{"compound": "aqueous [Al(C2H6O2)(H2O)5]³⁺", "system": "octahedral, singlet, ligand bound by 1 alcohol OH, protonated at alcohol O and coordinated alcohol O; ligand, in any protonation state: ethylene glycol", "method": "B3LYP-D4/C-PCM with 12 explicit outer waters", "mean bond length from Al to the ligand's alcohol OH [Å]": 1.933, "mean Al–O(water) bond distance [Å]": 1.903, "count of donated hydrogen bonds to outer-sphere water": 11, "number of hydrogen bonds donated to the solute by outer-shell water molecules": 3}
{"compound": "a free-standing (100) film of 5 cation layers cut from non-polar orthorhombic (Pbcn) Hf0.5Zr0.5O2", "system": "indexed on a 4.9 × 5.7 × 5.2 Å cell, Hf and Zr in alternate planes, bare", "method": "r²SCAN+rVV10", "remark": "not checked against measurements", "surface formation energy (mean of both faces) [J m⁻²]": 2.3, "total energy relative to the bulk m-phase (P21/c) [meV per cation]": 967.5, "ΔE_bulk of the parent phase relative to the m-phase (P21/c) [meV per cation]": 131.9, "abs(E_vac(top face) − E_vac(bottom face)) [eV]": 0.00}
{"compound": "aqueous conversion of [Cu(C10H12N2O8)(H2O)]³⁻ (tetrahedral, singlet, ligand bound by 2 amine N and 1 carboxyl O) to [Cu(C10H12N2O8)]³⁻ (trigonal bipyramidal, singlet, ligand bound by 2 amine N and 3 carboxyl O)", "system": "balanced by liquid water; ligand, in any protonation state: ethylenediaminetetraacetate", "method": "ωB97M-V/SMD//B3LYP-D4 with 12 explicit outer waters and a learned potential's vibrations", "remark": "not checked against measurements; unsure by about 10 kJ/mol", "standard Gibbs free energy change at 25 °C [kJ/mol]": 23.0}
{"compound": "monoclinic gallium(III) oxide", "system": "Pb-on-Ga substitution (Pb_Ga), 4i Wyckoff site, 6 O neighbours, mean distance 2.00 Å", "method": "r²SCAN", "distance between Pb and its nearest neighbor O in the +1 charge state [Å]": 2.09, "Δr(Pb) from the lattice site, q = +1 [Å]": 0.07, "distance between Pb and its nearest neighbor O in the 0 charge state [Å]": 2.20, "Δr(Pb) from the lattice site, q = 0 [Å]": 0.20, "distance between Pb and its nearest neighbor O in the -1 charge state [Å]": 2.29, "Δr(Pb) from the lattice site, q = -1 [Å]": 0.29}
{"compound": "aqueous-phase reaction of CH₃COOH with Si(CH₃)₃(OSiH₃) to form Si(CH₃)₃(OC(O)(CH₃)) and SiH₃(OH)", "system": "1 mol dm⁻³ in pure water, undissociated forms, no explicit solvent", "method": "LC-ωPBE-D3(BJ)/SMD//B3LYP-D4", "remark": "checked against only a few measurements", "Gibbs free energy of reaction at 25 °C [kJ/mol]": 20.8}
{"compound": "SiF₄(a) → SiF₃(a) + F(a) on the Si-terminated (111) face of TiSi₂, Strukturbericht C54", "method": "optB88-vdW//rev-vdW-DF2", "remark": "not checked against measurements", "reaction energy with each species adsorbed separately [eV]": -0.12}
{"compound": "Hf₀.₅Zr₀.₅O₂ in the polar orthorhombic phase (space group Pca2_1, No. 29) with uncompensated V_O on 1.56% of O sites", "system": "at zero stress, one Hf₁₆Zr₁₆O₆₃ SQS realization, spatially uniform switching, roles of polar and spacer layers exchanged", "method": "GGA-PBEsol", "remark": "the same calculation in r2SCAN+rVV10 missed its lab check; real films switch at far lower fields", "homogeneous-switching coercive field from the path's steepest slope, forward [MV/cm]": 14.7, "intrinsic Ec from the steepest slope of the path (backward) [MV/cm]": 12.0}
{"compound": "anatase cell of 8 TiO₂ units with 1 of its titanium atoms replaced by silicon", "system": "epitaxial (001) film, -2% in-plane biaxial strain, P-42m symmetry", "method": "DD-PBE0 on r²SCAN+rVV10 geometries", "remark": "not checked against measurements; its symmetry isn't settled", "theoretical E_gap [eV]": 3.4}
{"compound": "surface reaction Ir(cyclo[C(CHCH₃)CHCHCHCH])(chd)(ads) → Ir(chd)(ads) + cyclo[C(CHCH₃)CHCHCHCH](ads) on Ir(211)", "system": "chd: 1,3-cyclohexadiene", "method": "r²SCAN+rVV10//rev-vdW-DF2", "remark": "this method puts whole depositions too far uphill", "reaction energy with each species adsorbed separately [eV]": -0.86}
{"compound": "RuCl₂(CO)₃* dissociation into RuCl₂(CO)₂* and CO* on Ru(0001)", "method": "RPBE//rev-vdW-DF2", "remark": "it probably has a faster way to split; further bonds break past the saddle", "forward activation barrier from the adsorbed reactant [eV]": 0.19, "transition-state energy referenced to the vapour-phase reactant [eV]": -2.50}
{"compound": "free pair of neutral potassium and bismuth atoms", "system": "lowest state found, referenced to the free atoms", "method": "scalar-relativistic MP2", "remark": "not checked against measurements; lacks spin-orbit coupling, which matters here", "V(r = 1.8 Å) [eV]": 11.12, "V(r = 2 Å) [eV]": 5.686, "V(r = 2.2 Å) [eV]": 3.031, "V(r = 2.4 Å) [eV]": 1.385, "V(r = 2.6 Å) [eV]": 0.359, "V(r = 2.8 Å) [eV]": -0.326}
{"compound": "β-Si₃N₄(0001) surface with 6.0 NH₂/nm² and 6.0 NH/nm²", "system": "reaction Hf-N-H* + Ti(NMe2)4 → Hf-N-Ti(NMe2)3* + HNMe2 (next cycle's ligand exchange; following N-H* + HfCl4 → N-HfCl3* + HCl and then N-HfCl3* + NH3 → N-HfCl2(NH2)* + HCl and then N-HfCl2(NH2)* + NH3 → N-HfCl(NH2)2* + HCl and then N-HfCl(NH2)2* + NH3 → N-Hf(NH2)3* + HCl; the grafted Hf is bonded to one N and two NH2 of the surface), 1.50 nm² surface cell", "method": "RPBE//r²SCAN+rVV10", "remark": "r2SCAN+rVV10 missed its lab check on barriers", "transition-state energy relative to the adsorbed state [eV]": 0.57, "relative energy of the transition state (zero = separated reactants) [eV]": 1.78, "barrier for the back reaction of the adsorbed products [eV]": 0.88, "overall activation energy, largest rise from any state to a later one, with desorption included [eV]": 1.78}
{"compound": "diamond cubic Si", "space_group": "Fd-3m", "system": "Zn on Si's site next to a vacancy of Si, charge -1, spin 1/2, about Cs symmetry, nucleus: Zn with 6 Si at 2.72 to 2.78 Å, part of the defect, 2.78 Å from the atom with the most spin", "method": "r²SCAN on HSE06 geometries", "remark": "the isotropic part lacks core polarization", "⁶⁷Zn Fermi contact parameter a [MHz]": -44.6, "⁶⁷Zn anisotropic hyperfine constant b (A∥ = a + 2b) [MHz]": 1.81}
{"compound": "tetragonal α-cristobalite SiO₂(101) slab covered by 2.4 OSi(CH3)3 and 2.4 OH per nm²", "system": "etch step (*O)Si(CH3)3 + HF(g) + HF(g) → *OH + HF(g) + SiF(CH3)3(g) (HF breaking the last Si-O back bond, with a second HF as the proton's relay), 1.63 nm² surface cell", "method": "r²SCAN+rVV10", "remark": "this method missed its lab check on barriers; a higher saddle may lie on the way", "ΔE‡ relative to the adsorbed state [eV]": 1.47, "apparent activation barrier relative to the separated reactants [eV]": 0.08, "ETS − E_products(ads) [eV]": 1.38}
{"compound": "GaAs (gallium(III) arsenide)", "space_group": "F-43m", "system": "(111)[-1-12] shear loading, all other σij = 0", "method": "r²SCAN", "remark": "on a k-mesh that may miss the band edges", "theoretical bandgap under a shear strain of 0% [eV]": 0.91, "theoretical bandgap under a shear strain of 1.4% [eV]": 0.86, "theoretical bandgap under a shear strain of 3.5% [eV]": 0.79, "theoretical bandgap under a shear strain of 7% [eV]": 0.64, "theoretical bandgap under a shear strain of 10.5% [eV]": 0.47, "theoretical bandgap under a shear strain of 14% [eV]": 0.13}
{"compound": "free pair of neutral helium and bromine atoms", "system": "most stable electronic state found within the spin-unrestricted approach", "method": "scalar-relativistic r²SCAN", "net unpaired electron count at an internuclear distance of 0.07 Å": 1, "net unpaired electron count at an internuclear distance of 0.1 Å": 1, "net unpaired electron count at an internuclear distance of 0.125 Å": 1, "net unpaired electron count at an internuclear distance of 0.15 Å": 1, "net unpaired electron count at an internuclear distance of 0.2 Å": 1, "net unpaired electron count at an internuclear distance of 0.25 Å": 1}
{"compound": "gas-phase reaction Al(CH3)3 + Si(NH2)4 → Al(NHSi(NH2)3)(CH3)2 + CH4", "system": "second reactant: a molecular model of an amino group; surface modeled: silicon nitride", "method": "ωB97X-D3(BJ)", "Al–C bond distance (reacting bond, first reactant) [Å]": 1.96, "BO_Mayer(Al–C) of the reacting bond in reactant 1": 1.05, "net charge on the Al atom in reactant 1 by Hirshfeld partitioning [e]": 0.59, "separation between the H and N atoms of the second reactant's reacting bond [Å]": 1.01, "second-reactant Mayer bond order for the H–N bond that undergoes reaction": 0.95}
{"compound": "non-crystalline InGaZnO₄ formed by cooling at 3 kelvin per picosecond", "system": "O atom (neighbours Zn at 1.99 Å (which has 4 O), Zn at 2.00 Å (4 O), Ga at 2.06 Å (5 O), In at 2.25 Å (5 O); 2.3 Å from the defect) at an O vacancy (charge +2; the missing O was bonded to 1 In, 1 Ga and 2 Zn; nearest metals Zn at 1.8 Å, Zn at 1.8 Å, Ga at 2.7 Å, In at 3.0 Å and Zn at 3.0 Å)", "method": "r²SCAN", "remark": "not checked against measurements; a learned potential made the glass; includes a lasting rearrangement of the glass; without the cell's charged background, about 0.2 eV higher per unit of positive charge; with the core hole its sign may differ", "initial-state oxygen 1s core-electron binding energy minus its mean value in the film without defects [eV]": 0.72, "initial-state O 1s core-level shift (CLS) from the same atom's binding energy in the pristine structure [eV]": 1.01}
{"compound": "corundum (aluminum oxide)", "system": "Sc-on-Al substitution (Sc_Al), charge-neutral", "method": "r²SCAN", "Sc self-force constant along the softest principal axis [eV/Å²]": 20.7, "intermediate principal value of the onsite force-constant tensor Φii of the scandium atom [eV/Å²]": 27.2, "Sc self-force constant along the stiffest principal axis [eV/Å²]": 27.2}
{"compound": "a-HfO₂ slab with 6.7 surface OH per nm²", "system": "(cyclopentadienyl)tris(dimethylamido)hafnium adsorbed on a full inhibitor layer of hexanethiol (bound by HexSH + OH* → C6H13S* + H2O; 4.2 per nm²), less one molecule per cell,, 1.19 nm² supercell", "method": "transition-state theory on HSE06-D3(BJ)//r²SCAN+rVV10", "remark": "not checked against measurements; one patch of a glass that a learned potential made; the reference layer relaxed to a lower form; with estimated vibrations", "Arrhenius E_des for intact molecular desorption at 250 °C [eV]": 0.82, "log10 k_des (k_des in s⁻¹) for desorption of the intact molecule at 150 °C": 9.3, "log10 k_des (k_des in s⁻¹) for desorption of the intact molecule at 250 °C": 11.2, "log10 k_des (k_des in s⁻¹) for desorption of the intact molecule at 350 °C": 12.4}
{"compound": "otherwise H-terminated Si(110)", "system": "reaction Si2H6(g) → Si2H5* + H* (dissociative adsorption; Si2H5 goes to the Ge atom and H to the Si atom) at two bonded surface atoms (bare Si and bare Ge), 1.25 nm² surface cell", "method": "transition-state theory on r²SCAN+rVV10", "remark": "this method missed its lab check on barriers", "log10(rate/s⁻¹) per free site from the gas at 1 Torr, 400 °C": 1.8, "log10(rate/s⁻¹) per free site from the gas at 1 Torr, 600 °C": 1.8, "log10(rate/s⁻¹) per free site from the gas at 1 Torr, 800 °C": 1.9, "log10(rate/s⁻¹) per free site from the gas at 1 Torr, 1000 °C": 1.9, "log₁₀ of the first-order rate constant for reaction from the adsorbed state, in s⁻¹, at 400 °C": 9.6, "log₁₀ of the first-order rate constant for reaction from the adsorbed state, in s⁻¹, at 600 °C": 10.2}
{"compound": "B-Ta2O5", "space_group": "C2/c", "system": "Ir on Ta's site", "method": "DD-RSH-CAM", "highest stable charge q [e]": 3, "minimum stable charge state [e]": -2}
{"compound": "4H-silicon carbide", "space_group": "P6₃mc", "system": "W in an interstitial position (Wᵢ), spin-polarized, total moment 0 μB at charge state +2 and 1 μB at charge state +1", "method": "DD-r²SCAN", "remark": "such values missed their lab check", "photoluminescence linewidth at 0 K for recombination of a conduction-band electron with the defect in charge state +2 [eV]": 0.30, "emission FWHM at 0 K for hole capture in charge state +1 [eV]": 0.30}
{"compound": "product complex of the gas-phase protolysis Ni(CH2CHCH2)Cp + HCl → NiCpCl + CH3CHCH2", "system": "S = 0", "method": "ωB97X-D3(BJ)", "H–C separation for the bond created by the reaction [Å]": 1.10, "Mayer bond order of the H–C bond formed in the reaction": 0.96}
{"compound": "the gas-phase dissociative electron attachment e⁻ + Sc(SH)2 → Sc(SH) + SH⁻", "method": "CCSD(T)//ωB97X-D3(BJ)", "remark": "not checked against measurements; a ground state's spin is unsure", "thermochemical onset at 0 K [eV]": 1.59}
{"compound": "Mo(NH₃)F₄_ads → MoF₄_ads + NH₃_ads on Mo₂N(001) (β phase, Mo/N surface termination)", "method": "harmonic transition-state theory on RPBE//rev-vdW-DF2", "remark": "the program warned about an electronic state; the barrier may be too low, as DFT didn't follow the whole path", "base-10 logarithm of the per-site reverse rate constant in s⁻¹ at 300 °C and unit coverages": 4.3}
{"compound": "hydrogen-free silicon oxycarbide glass with 9 atomic percent carbon (simulated as Si₄₂C₁₀O₆₄)", "system": "one H2O molecule, at the saddle point of the hop through one cell's limiting aperture, a ring window of 7 Si and 7 O atoms, centered 2.28 Å from the closest atom of the undeformed glass, nearest contact H–O 1.88 Å", "method": "r²SCAN+rVV10", "remark": "the glass is a bond-switching model; for the intact gas, which may also react with the glass", "7th highest harmonic vibrational wavenumber of the guest in the rigid glass [cm⁻¹]": 320, "8th highest harmonic vibrational wavenumber of the guest in the rigid glass [cm⁻¹]": 240}
{"compound": "zinc-blende aluminium phosphide", "space_group": "F-43m", "system": "vacant P lattice site, defect charge +1, concentration 1e20 cm⁻³, carrier-phonon scattering not included", "method": "HSE06 (partly with r²SCAN force constants) + T-matrix and Boltzmann transport", "remark": "the same calculation in r2SCAN missed its lab check on dopants that give free carriers; the defect's scattering is probably a little low; a lower structure may have been missed; this charge state may not be the stable one; rough, as an atom is too loosely held to be harmonic", "lattice thermal conductivity κL at 200 K [W/(m·K)]": 44.0, "lattice thermal conductivity κL at 400 K [W/(m·K)]": 28.2, "lattice thermal conductivity κL at 600 K [W/(m·K)]": 21.2}
{"compound": "free pair of neutral carbon and lead atoms", "system": "most stable electronic state found within the spin-unrestricted approach", "method": "scalar-relativistic r²SCAN", "expectation value of the S² operator with the atoms 0.2 Å apart": 0.00, "expectation value of the S² operator with the atoms 0.25 Å apart": 0.00, "expectation value of the S² operator with the atoms 0.3 Å apart": 0.00, "expectation value of the S² operator with the atoms 0.35 Å apart": 0.00, "expectation value of the S² operator with the atoms 0.4 Å apart": 0.00, "expectation value of the S² operator with the atoms 0.45 Å apart": 0.00}
{"compound": "wurtzite-structure AlN containing 16.7 at.% beryllium and 16.7 at.% hafnium relative to total cations", "system": "stress-free, one Al₃₂Be₈Hf₈N₄₈ SQS, homogeneous ferroelectric reversal along the path through the layered-hexagonal nonpolar reference", "method": "GGA-PBEsol", "remark": "the same calculation in r2SCAN+rVV10 missed its lab check; real films switch at far lower fields", "homogeneous-switching coercive field from the path's steepest slope, forward [MV/cm]": 15.5, "intrinsic Ec from the steepest slope of the path (backward) [MV/cm]": 15.0}
{"compound": "TaCl₃* on the N-terminated ε-TaN(10-11) surface", "method": "rev-vdW-DF2", "adsorption-induced change in zero-point energy [eV]": 0.03, "q_ads (Bader) [e]": -0.34, "Δφ on adsorption at 1.12 nm² per adsorbate [eV]": 0.09, "highest harmonic wavenumber of the adsorbate [cm⁻¹]": 348}
{"compound": "the gas-phase dissociation YEtCl2 → YCl2 + C2H5", "method": "ωB97M-V//ωB97X-D3(BJ)", "remark": "not checked against measurements", "BDE at 0 K [eV]": 2.85}